Simulation summary

An In atom (with a share of the trapped electrons; neighbours O at 2.14, 2.22 and 2.27 Å; nearest metal Zn at 2.80 Å; 3.99 Å from the defect) at interstitial H (charge -1; as a hydroxyl; nearest metals Ga at 2.3 Å, Zn at 2.6 Å, Ga at 2.7 Å, Ga at 3.0 Å and In at 3.6 Å) in amorphous InGaZnO4 of low density (5.24 g/cm³) was studied in HSE06 ΔSCF on r2SCAN geometries (remark: not checked against measurements; a learned potential made the glass; metals trap two of the electrons, and in HSE06 such forms are almost never as stable as charge +1; without the cell's charged background, about 0.2 eV higher per unit of positive charge), where its In 3d XPS binding energy shift vs. the mean over In atoms in the defect-free film equals -0.23 eV.